Task: estimate the HSE06 result for Au2Mn [I4/mmm, No. 139].
Answer: density of states within about 0.2 eV of the Fermi energy 0.301 states/eV per atom, spin polarization around the Fermi energy -21.84 % and largest local spin magnetic moment μ_spin 4.440 μ_B
When Au2Mn (I4/mmm) is measured, the ordered moment is 3 μB (CaC2 type, for Mn).

Q: What does WC give for Ta2PtPd [Cmmm]?
A: The density of states within about 0.2 eV of the Fermi energy is 0.654 states/eV per atom and the mean Fermi speed is 5.383 10⁵ m/s.

Q: What does r2SCAN give for RuLu2Ca [P4/mmm, No. 123] (with the lattice vectors of CaY2Ru)?
A: The density of states within about 0.2 eV of the Fermi energy is 0.633 states/eV per atom, the ħω_p (directional average) is 3.597 eV, the intraband plasma frequency ωp (E ∥ ab) is 3.131 eV, the c-axis Drude plasma frequency is 4.382 eV, the ρ0λ averaged over transport directions is 20.59 10⁻¹⁶ Ω m² and the ρλ figure of merit for basal-plane transport is 25.41 10⁻¹⁶ Ω m².

Task: estimate the r2SCAN result for Cu2AuAg5 [I4/mmm, No. 139].
Answer: density of states within about 0.2 eV of the Fermi energy 0.262 states/eV per atom